Calculated properties

Formula	Space group	System	Method	Remark	Result	observed
Sc₂S₃ (scandium sesquisulfide)	C2/m, monoclinic	-2.25% uniaxial deformation along [010]	r2SCAN+D3(BJ)-ATM	-	mean electronic relative permittivity 7.224; long-wavelength refractive index (mean over directions) 2.688	-
YSc2In3S6	C2/m	-	DFT (PBEsol)	doubtful	mean electronic relative permittivity 10.70; long-wavelength refractive index (mean over directions) 3.271	-
Cd₂Mg₂SeTe₃	R3m, rhombohedral	-	r2SCAN+D3(BJ)	-	mean electronic relative permittivity 5.924; long-wavelength refractive index (mean over directions) 2.434	-
Cs2Li2ThO4	C2/m	-	HLE16	-	mean electronic relative permittivity 3.202; long-wavelength refractive index (mean over directions) 1.789	-
BeZnTeS	Pm	-	DFT-LDA	doubtful	mean electronic relative permittivity 7.187; long-wavelength refractive index (mean over directions) 2.681	-
In₂Al₅As₄P₃	R3m, rhombohedral	+0.5% equibiaxial strain in (0001)	DFT (PBEsol)	doubtful	mean electronic relative permittivity 9.883; long-wavelength refractive index (mean over directions) 3.144	-
SrMgCdAs2O8	R3	-	r2SCAN+D3(BJ)	-	mean electronic relative permittivity 3.327; long-wavelength refractive index (mean over directions) 1.824; birefringence (extraordinary less ordinary index) -0.020	-
Mg₂CdHgZnTe₅	Cm, monoclinic	-	DFT (PBEsol)	doubtful	mean electronic relative permittivity 8.234; long-wavelength refractive index (mean over directions) 2.869	-
Ag₄TiTe₄	I4̄2m, tetragonal	-4.5% equibiaxial strain in (110), other strain components zero	r2SCAN meta-GGA	-	mean electronic relative permittivity 10.24; long-wavelength refractive index (mean over directions) 3.200	-
RhAsTe	P2₁3, cubic	-	DFT-LDA	doubtful	mean electronic relative permittivity 24.36; long-wavelength refractive index (mean over directions) 4.936	-
Y₂ScInN₄	Pmm2, orthorhombic	-	DFT (PBEsol)	doubtful	mean electronic relative permittivity 10.40; long-wavelength refractive index (mean over directions) 3.225	-
Be₂Cd₂SeTe₃	Amm2, orthorhombic	-	DFT (PBEsol)	doubtful	mean electronic relative permittivity 8.111; long-wavelength refractive index (mean over directions) 2.848	-
HfAuAl	F-43m	-	DFT (PBEsol)	doubtful	mean electronic relative permittivity 20.94; mean lattice thermal conductivity at 300 K 31.20 W/(m K); mean lattice thermal conductivity at 300 K with a single isotope of each element 31.42 W/(m K); long-wavelength refractive index (mean over directions) 4.576	-
rock-salt strontia	Fm3̄m, cubic	-	r2SCAN+D3(BJ)-ATM	-	mean electronic relative permittivity 3.521; long-wavelength refractive index (mean over directions) 1.876; birefringence (extraordinary less ordinary index) 0.000	electronic permittivity 3.45 (rock-salt), refractive index 1.87 (average index)
CsRbThPbS4	P2/m	-	r2SCAN meta-GGA	-	mean electronic relative permittivity 5.041; long-wavelength refractive index (mean over directions) 2.245	-
MgZn2In2O6	R3m	-	DFT (PBEsol)	doubtful	mean electronic relative permittivity 4.691; long-wavelength refractive index (mean over directions) 2.166	-
monoclinic gallium sesquisulfide	-	-	r2SCAN+D3(BJ)-ATM	-	mean electronic relative permittivity 5.460; long-wavelength refractive index (mean over directions) 2.337	Ga2S3 (γ, F-43m): electronic permittivity 5.8 (298 K, infrared reflectivity)
CaAgI₂Br	C2, monoclinic	-	r2SCAN meta-GGA	-	mean electronic relative permittivity 4.161; long-wavelength refractive index (mean over directions) 2.040	-
Li₂CdSiSe₂STe	Cm, monoclinic	-	DFT (PBEsol)	-	mean electronic relative permittivity 6.195; long-wavelength refractive index (mean over directions) 2.489	-
RbNaCd2P2	P4mm	on the lattice of RbNaMg2P2	r2SCAN meta-GGA	doubtful	mean electronic relative permittivity 8.084; long-wavelength refractive index (mean over directions) 2.843	-
Na₃InI₅Cl	P1, triclinic	-	DFT (PBEsol)	-	mean electronic relative permittivity 4.180; long-wavelength refractive index (mean over directions) 2.044	-
Ca₂Y₂AgAuSe₂Te₄	Amm2, orthorhombic	-	DFT (PBEsol)	doubtful	mean electronic relative permittivity 11.05; long-wavelength refractive index (mean over directions) 3.324	-
K₂Li₂SnTe₄	C222, orthorhombic	-	r2SCAN+D3(BJ)-ATM	doubtful	mean electronic relative permittivity 5.351; long-wavelength refractive index (mean over directions) 2.313	-
Ba₄SeTe₃	Cmmm, orthorhombic	-	N12	-	mean electronic relative permittivity 5.767; long-wavelength refractive index (mean over directions) 2.401	-
Sb2TlO4F	C2/m	-	DFT (PBEsol)	doubtful	mean electronic relative permittivity 6.873; long-wavelength refractive index (mean over directions) 2.622	-
Ag₂PtF₆	R3̄, rhombohedral	+0.75% shear deformation between [11̄00] and [0001]	SG4	-	mean electronic relative permittivity 3.313; long-wavelength refractive index (mean over directions) 1.820	-
tetragonal double perovskite strontium zinc tungstate	-	-	DFT (PBEsol)	-	mean electronic relative permittivity 4.845; long-wavelength refractive index (mean over directions) 2.201; birefringence (extraordinary less ordinary index) 0.010; lowest optical phonon at the zone centre (negative if imaginary) -28.48 cm⁻¹	-
Al₃GaSi₂O₁₀	Pnn2, orthorhombic	-	DFT (PBEsol)	-	mean electronic relative permittivity 2.942; long-wavelength refractive index (mean over directions) 1.715	-
AgAlSTe	I2₁2₁2₁, orthorhombic	-	DFT (PBEsol)	doubtful	mean electronic relative permittivity 7.710; long-wavelength refractive index (mean over directions) 2.777	-
LiScSn₂O₆	R3, rhombohedral	-	r2SCAN meta-GGA	-	mean electronic relative permittivity 4.042; long-wavelength refractive index (mean over directions) 2.010; birefringence (extraordinary less ordinary index) -0.037	-
Na₂Al₂Po₃Te	Fmm2, orthorhombic	-	r2SCAN meta-GGA	-	mean electronic relative permittivity 7.656; long-wavelength refractive index (mean over directions) 2.767	-
KCaBi	P4/nmm, tetragonal	-	DFT (PBEsol)	doubtful	mean electronic relative permittivity 7.144; long-wavelength refractive index (mean over directions) 2.673	-